First-principles data

r2SCAN+rVV10 run on brookite TiO2(100) (Pbca, free-standing slab, 6 cation layers), indices based on a 9.2 × 5.4 × 5.1 Å unit cell, bare surfaces (remark: not checked against measurements; the k-mesh can miss a band edge) finished: electron affinity from the bulk CBM, averaged over both surfaces = 5.29 eV
DD-RSH-CAM run on CuAu-ordered GaAlAs2, Mo_Ga, alloy with ordered site occupancies finished: maximum stable charge state = 1 e, lowest stable charge state = -1 e
PBEsol on HSE06 geometries run on monoclinic IGZO (P2/m), W_In–V_Ga complex, Ga and Zn ordered in rows, charge +2, spin 1, on the In site with 6 O at a mean 2.19 Å, about C1 symmetry, nucleus: W with 7 O at 1.79 to 2.44 Å, part of the defect, 4.5 Å from the atom with the most spin (remark: transition-metal guests' couplings missed their lab check; the PAW potential made test molecules' isotropic parts too large; the isotropic part lacks core polarization) finished: isotropic hyperfine parameter a for ¹⁸³W = -0.08 MHz
PBE0-D3(BJ)//ωB97X-D3(BJ) run on reaction ZrCl3(NC4H8)(g) → ZrCl3(g) + NC4H8(g), ligand: pyrrolidino (remark: not checked against measurements) finished: energy required to break the bond at T = 0 K = 3.73 eV
r2SCAN+rVV10 run on F/Si(100)-(2×1) (1 ML, one F per dimer atom), Cl atom (in BCl2; bonded to B; one of 2 alike) of reacted BCl3 (split into BCl2F (with F from the slab, with no bond to the surface) and Cl (on Si)), 0.85 nm⁻² coverage (remark: other products may be lower) finished: internuclear distance of the chlorine-boron bond = 1.74 Å, vertical position with respect to the top non-H surface atom prior to adsorption = 2.2 Å
HSE06-D3(BJ)//r2SCAN+rVV10 run on amorphous SiO2 with 4.1 OH per nm², reaction Mo(CO)6 → Mo(CO)5* + CO at a full inhibitor layer of 1,2,4-triazole (bound by triazole + OH* → C2H2N3* + H2O; 3.4 per nm²), 1.45 nm² cell (remark: not checked against measurements; one patch of a glass that a learned potential made; the slab has a lower form) finished: transition-state level, with the zero of energy at the separated reactants = 1.16 eV, barrier height measured from the adsorbed state = 1.78 eV, shift of the transition-state energy by the inhibitor, inhibited less uninhibited surface, each at its best site = 0.90 eV, E(adsorbed products) − E(separated reactants) = 0.91 eV, overall energy change of reaction from isolated reactants to isolated products = 1.08 eV
HSE06 run on PbZrO3 (Pbam), Sn on Pb's site, on the 4g site with 4 O neighbours at a mean 2.50 Å finished: d_NN(Sn–O) at q = +2 = 1.97 Å, Sn off-site displacement, q = +2 = 0.54 Å, d_NN(Sn–O) at q = 0 = 2.19 Å, Sn off-site displacement, q = 0 = 0.21 Å, d_NN(Sn–O) at q = -2 = 2.18 Å, Sn off-site displacement, q = -2 = 0.26 Å
rev-vdW-DF2//r2SCAN+rVV10 run on amorphous Al2O3 with 7.2 OH per nm², reaction O-H* + MoCl5 → O-MoCl4* + HCl at a full inhibitor layer of benzotriazole (bound by benzotriazole + OH* → C6H4N3* + H2O; 3.6 per nm²), 1.11 nm² cell (remark: not checked against measurements; a structure isn't fully relaxed; from a constrained structure, not a true saddle; one patch of a glass that a learned potential made; the slab has a lower form) finished: transition-state level, with the zero of energy at the separated reactants = 3.33 eV, barrier height measured from the adsorbed state = 3.86 eV, shift of the transition-state energy by the inhibitor, inhibited less uninhibited surface, each at its best site = 4.35 eV
r2SCAN run on MoSi2-type Hf2Cu (I4/mmm), at the r2SCAN equilibrium geometry finished: ⟨v_F⟩ = 4.74 ×10⁵ m/s
transition-state theory on HSE06-D3(BJ)//r2SCAN+rVV10 run on model native oxide of Mo: a-MoO3, 4.1 OH nm⁻², reaction O-H* + MoO2Cl2 → O-MoO2Cl* + HCl at a full inhibitor layer of (dimethylamino)trimethylsilane (bound by SiMe3(NMe2) + H* → SiC3H9* + C2H7N; 2.7 per nm²), 1.46 nm² periodic slab, gas held at 10 Pa (remark: not checked against measurements; a surface atom is drawn up, over an unknown barrier; from a constrained structure, not a true saddle; one patch of a glass that a learned potential made; the products lie above the transition state; with estimated vibrations) finished: log₁₀ of the net reaction rate per surface site (s⁻¹) at 250 °C, side reactions ignored = 0.4, log₁₀ of the net reaction rate per surface site (s⁻¹) at 400 °C, side reactions ignored = 0.0, log₁₀ of the net reaction rate per surface site (s⁻¹) at 550 °C, side reactions ignored = -0.1
HSE06 run on zinc-blende AlAs (F-43m), C on As's site next to a vacancy of As, in its lowest form at each charge (remark: the pair may not be bound; not checked against measurements) finished: CTL (0/-2) referenced to the valence band edge, cell volume changed hydrostatically by -1.5% = 1.651 eV, CTL (0/-2) referenced to the valence band edge, cell volume changed hydrostatically by +1.5% = 1.720 eV, thermodynamic transition level 0/-2 above the valence band edge for +2% biaxial strain on (001), in the most stable defect orientation = 1.556 eV, (0/-2) charge transition level above the VBM at +1% strain under uniaxial stress along [110], most favorable defect orientation = 1.668 eV
optB88-vdW//r2SCAN+rVV10 run on amorphous HfO2 with 6.7×10¹⁴ OH/cm², reaction ZrCp(NMe2)3 → Zr(C5H5)(NMe2)2* + NMe2* (ZrCp(NMe2)3 = (cyclopentadienyl)tris(dimethylamido)zirconium), A = 1.19 nm² per cell (remark: r2SCAN+rVV10 missed its lab check on barriers; a lower path may exist; includes a rearrangement of the surface; one patch of a glass that a learned potential made; the saddle may be that of another motion) finished: barrier height measured from the adsorbed state = 1.41 eV
r2SCAN run on orthorhombic titanium monosilicide (Pnma), freestanding 0.91 nm (010) film, thickness of 5 atomic planes finished: relaxed interlayer distance between layers 1 and 2 from the top = 1.766 Å, relaxed interlayer distance between layers 2 and 3 from the top = 1.832 Å, relaxed interlayer distance between layers 3 and 4 from the top = 1.832 Å
rev-vdW-DF2//r2SCAN+rVV10 run on bare TiN(100), MoO2Cl2 adsorbed on a full inhibitor layer of diethyl sulfide (bound by Et2S → C2H5S* + C2H5*; 2.2 per nm²), less one molecule per cell,, 1.78 nm² cell (remark: not checked against measurements) finished: E_ads of the molecule (negative = bound) = -3.87 eV
PBEsol run on zinc-blende boron nitride, Sn_B, net charge +1 e (remark: from a small supercell, whose images affect the defect strongly) finished: Sn–N interatomic distance (4 closest N neighbours) = 1.88 Å, Sn–N stretching force constant for the 4 nearest N neighbors = 29.0 eV/Å²
HSE06 run on aluminum nitride, N_Al, charge -1, spin 1/2, about Cs symmetry, nucleus: N with 4 Al at 1.80 to 2.22 Å, 2.7 Å from the atom with the most spin finished: isotropic hyperfine parameter A_iso of ¹⁴N = 2.57 MHz, dipolar hyperfine coupling T of ¹⁴N (A∥ = A_iso + 2T) = 1.45 MHz, quadrupolar coupling constant C_Q for nitrogen-14 = -0.43 MHz, EFG asymmetry parameter η = 0.18, atomic spin population (Voronoi partitioning) = 0.023 electrons, s-projected spin magnetization within the atom's PAW sphere = 0.001 electrons
CCSD(T)//ωB97X-D3(BJ) run on gas-phase DEA reaction SiF3(NH3) + e⁻ → SiF2(NH3) + F⁻ (remark: not checked against measurements) finished: thermodynamic threshold energy at 0 K = 0.93 eV
HSE06 run on LuAl (Pbcm), r2SCAN structure, axes c < a < b finished: ⟨v_F⟩ = 3.65 ×10⁵ m/s
HSE06 on r2SCAN geometries run on a-In–Ga–Zn–O with cation ratio In:Ga:Zn = 5:1:3, In atom (bonded to 6 O; 3.36 Å from the defect) at an O vacancy (charge +2; the missing O was bonded to 3 In and 1 Ga; nearest metals In at 2.3 Å, In at 2.3 Å, Ga at 2.5 Å, In at 2.6 Å and In at 3.4 Å) (remark: such values missed their lab check, which had only other elements; a learned potential made the glass) finished: ¹¹⁵In quadrupolar coupling constant C_Q = 263 MHz
B2GP-PLYP-D3(BJ)//ωB97X-D3(BJ) run on the gas-phase dissociative ionization e⁻ + RhO(OH)2 → Rh(OH)2 + O⁺ + 2 e⁻ (remark: not checked against measurements) finished: thermodynamic threshold energy at 0 K = 17.84 eV
r2SCAN run on Bi solute at the Σ5(310)[001] STGB in fcc Cu, optimal segregation site, A = 0.81 nm² per solute atom finished: shortest Bi–Cu interatomic distance involving the solute = 2.73 Å, Bader charge of the Bi solute = 0.26 e, V_Voronoi of the Bi solute = 15.9 Å³
r2SCAN+rVV10 run on Mo(110) slab with a p(2×1) array of O adatoms in threefold-coordinated hollows (½ monolayer), Cl atom (bonded to Ti; one of 2 alike) of intact adsorbed TiCl4, 0.89 nm⁻² coverage (remark: partly dissociated, with a bond stretched by over 18%; at best metastable, as a reacted form is lower) finished: internuclear distance of the chlorine-titanium bond = 2.21 Å, vertical position with respect to the top non-H surface atom prior to adsorption = 3.0 Å
harmonic transition-state theory on rev-vdW-DF2 run on reaction Ru(PhEt)* + O* → Ru(cyclo[C(CH2CH2)CHCHCHCHCH])* + OH* on Ru(10-15), PhEt: ethylbenzene (remark: this method missed its lab check on barriers) finished: log10 of the forward rate coefficient in s⁻¹ per surface site at 200 °C, for unit coverages of the reactants = -5.8, log10 of the forward rate coefficient in s⁻¹ per surface site at 300 °C, for unit coverages of the reactants = -2.6, log10 of the forward rate coefficient in s⁻¹ per surface site at 400 °C, for unit coverages of the reactants = -0.4, log10 of the reverse rate constant in s⁻¹ at 300 °C, per site at unit coverages = -2.1
r2SCAN run on amorphous In-Ga oxide (In:Ga = 1:2), In atom (neighbours O at 2.10, 2.11, 2.21, 2.23, 2.36 and 2.46 Å; nearest metal Ga at 3.15 Å; 4.54 Å from the defect) at an O vacancy (charge +1; the missing O was bonded to 1 In and 2 Ga; nearest metals Ga at 1.7 Å, In at 2.1 Å, Ga at 2.5 Å, In at 3.1 Å and Ga at 3.6 Å) (remark: a learned potential made the glass; this form is never the stable one in HSE06) finished: s-projected atomic spin population (PAW sphere) = 0.001 electrons, p-projected spin density integrated over the atomic PAW sphere = 0.000 electrons, spin-up minus spin-down d occupation in the atom's PAW sphere = 0.000 electrons
r2SCAN+rVV10 run on W_2/ML-WS2 (ML = monolayer), lowest-energy 3D or upright configuration finished: shortest intracluster W–W distance = 2.20 Å, minimum distance to surface S atoms = 2.44 Å, net Bader charge of the cluster = 0.55 e, net spin magnetisation of the cluster by Hirshfeld partitioning = 1.1 Bohr magnetons, metal–support adhesion energy of the whole cluster, with the free cluster held in its adsorbed shape (positive if bound) = 1.85 eV
RPBE + defect scattering theory run on tetragonal Al4Ca (I4/mmm), Cl_Ca (remark: not checked against measurements) finished: isotropic average of the dilute-limit defect resistivity per at.% = 9.29 μΩ cm per at.%
HSE06 run on tetragonal LaRhSi3 (I4mm), at the r2SCAN equilibrium geometry finished: ρ₀λ product along a (constant mean free path approximation) = 16.8 ×10⁻¹⁶ Ω m², ρλ along the c axis at constant λ = 19.1 ×10⁻¹⁶ Ω m², resistivity-mean free path product ρλ in the constant-λ approximation (from the orientationally averaged conductivity) = 17.5 ×10⁻¹⁶ Ω m²
RPBE//rev-vdW-DF2 run on ring ligand loss from adsorbed Mo(cyclo[CCHCHCHCHCH])(C6H6) to give Mo(C6H6)* and cyclo[CCHCHCHCHCH]* on the Si termination of Mo3Si(110) (remark: this method puts whole depositions too far uphill) finished: ΔE of reaction with adsorbates at infinite separation = -0.43 eV
HSE06 run on B-tantala (C2/c), Er_Ta, chemical potentials referenced to the elemental phases (remark: a hybrid suits this metal reservoir poorly; the guest's 4f shell is frozen; not checked against measurements) finished: formation energy (E_F = E_g/2) = 1.40 eV, energetically most favorable charge state, Fermi level halfway between VBM and CBM = -2 e, E_form at the VBM (q = 0) = 3.83 eV, E_form at the VBM (q = -2) = 6.16 eV
B2GP-PLYP-D3(BJ)//ωB97X-D3(BJ) run on the gas-phase dissociation As(tBu)Cl2 → As(tBu)Cl + Cl (remark: not checked against measurements) finished: energy required to break the bond at T = 0 K = 3.31 eV
LAK on r2SCAN geometries run on amorphous indium-zinc oxide (1:2 In:Zn), O atom (bonded to 1 In and 3 Zn; 2.76 Å from the defect) at an O vacancy holding one H (charge +1; as H on metal; the missing O was bonded to 1 In and 3 Zn; nearest metals Zn at 1.6 Å, Zn at 2.3 Å, In at 2.3 Å, Zn at 2.9 Å and Zn at 3.6 Å) (remark: such values missed their lab check; a learned potential made the glass; includes a lasting rearrangement of the glass) finished: C_Q (e²qQ/h) of ¹⁷O = 2.08 MHz
optB88-vdW//rev-vdW-DF2 run on splitting of an adsorbed SiC species into atomic C and atomic Si, both adsorbed on Ir(111) (remark: the same calculation in rev-vdW-DF2 missed its lab check) finished: energy barrier for the surface reaction from the adsorbed initial state = 0.20 eV